Calculated properties

Task: estimate the PET-OMat-S (machine-learned potential) result for tetragonal Na2CuPS4 (I-42m) (remark: doubtful: the cell is unstable against strain in DFT).
Answer: C11 49.80 GPa, C12 36.66 GPa, C13 29.02 GPa, C33 79.23 GPa and C44 -67.17 GPa

Q: What does DFT (PBEsol) give for trigonal K2Mg2Si2O7 (P-31m) (under 1.5 GPa pressure)?
A: The average volume per atom is 11 Å³/atom.

Task: estimate the HSE06 hybrid DFT result for orthorhombic molybdenum cobalt boride Mo2CoB2 (Immm) (remark: without LO-TO splitting).
Answer: highest Γ-point phonon frequency 644 cm⁻¹

Q: What does DFT-LDA give for cubic calcium magnesium oxide Ca6Mg2O (Fm-3m)?
A: The bulk modulus B0 is 33 GPa.

Q: What does PET-MAD-S 1.6 (machine-learned potential) give for NaAlAsH (P63mc) (at 3 GPa)?
A: The lowest Γ-point phonon frequency excluding acoustic modes (imaginary reported as negative) is 71.40 cm⁻¹.

Q: What does rev-vdW-DF2 give for tetragonal intermetallic TiTaZn4 (P4/mmm) (same cell size and shape as TiVZn4)?
A: The DOS within ~0.2 eV of EF is 0.488 states/eV per atom.

Q: What does r2SCAN meta-GGA give for orthorhombic intermetallic Ta2FeCoCu4 (Cmmm)?
A: The DOS within ~0.2 eV of EF is 0.439 states/eV per atom.

Task: estimate the HSE06 hybrid DFT result for LaTi2Zn4 (I4/mmm).
Answer: DOS within ~0.2 eV of EF 0.466 states/eV per atom

Task: estimate the DFT-LDA result for tetragonal intermetallic Pd2CuSn (I4/mmm) (biaxial ε∥ = -3%, (010) plane).
Answer: DOS within ~0.2 eV of EF 0.355 states/eV per atom and mean magnitude of the group velocity on the Fermi surface 8.706 10⁵ m/s

Q: What does HSEsol+SOC give for cubic intermetallic TiRh2Zn (Fm-3m)?
A: The average volume per atom is 13 Å³/atom.

Task: estimate the DFT (PBEsol) result for orthorhombic intermetallic ZrAuIn (Cmcm).
Answer: average volume per atom 20 Å³/atom

Q: What does r2SCAN meta-GGA give for rhombohedral GaBP2 (R3m) (biaxial ε∥ = +0.5%, (10-10) plane)?
A: The theoretical band-gap energy is 0.6 eV.

Task: estimate the DFT (PBEsol) result for rhombohedral barium strontium vanadium oxide Ba2SrV2O8 (R-3m).
Answer: C33 178.3 GPa, C44 31.78 GPa, ω_max(Γ) of the simulation cell 890.7 cm⁻¹, Poisson's ratio (Voigt–Reuss–Hill average) 0.323, longitudinal acoustic velocity (polycrystalline average) 5.001 km s⁻¹ and speed of sound (shear waves, polycrystal) 2.556 km s⁻¹

Task: estimate the r2SCAN meta-GGA result for orthorhombic intermetallic NbW2Mo3 (Amm2).
Answer: electron-phonon mass enhancement parameter λ 0.266 and average distance an electron travels between collisions at 300 K 18.27 nm

Q: What does HSE03 give for rhombohedral In2GeS (R-3m)?
A: The bulk modulus B0 is 59 GPa.

Q: What does HSE06 hybrid DFT give for rhombohedral intermetallic MnMo4 (R-3m) (remark: not the ground state; doubtful)?
A: The E_form is 0.2 eV per atom.